Calculated properties

m-HfO2, molybdenum atom occupying a hafnium lattice site (Mo_Hf), in the q = +2 charge state
functional: DFT (r2SCAN)
Mo–O distance (7th nearest O atom): 2.23 angstrom
Mo–O stretching force constant for the 7th nearest O atom: -2.3 eV/Å²

alpha-Al2O3, molybdenum atom occupying an aluminum lattice site (Mo_Al), in the q = +3 charge state
functional: DFT-PBEsol
Mo–O distance to the 3 nearest O neighbors: 1.83 angstrom
harmonic molybdenum–oxygen stretch constant for the 3 closest oxygen atoms: 19.6 eV/Å²
interatomic distance r between Mo and its 4th–6th closest O atoms: 1.98 angstrom
k_stretch(Mo–O) for the 4th–6th nearest O: 7.4 eV/Å²